Calculated properties

We ran r2SCAN on CaY2Mg in P4mm and found that its density of states at the Fermi level is 0.85 per eV per atom.
When Ag9Al2Sn in P4/mmm is calculated with r2SCAN, the density of states at the Fermi level is 0.30 per eV per atom.
When La2Rh3Ge5 in Ibam is calculated with r2SCAN, the density of states at the Fermi level is 0.45 per eV per atom.
When ZrNbAl6 in P4/mmm is calculated with r2SCAN, the density of states at the Fermi level is 0.22 per eV per atom.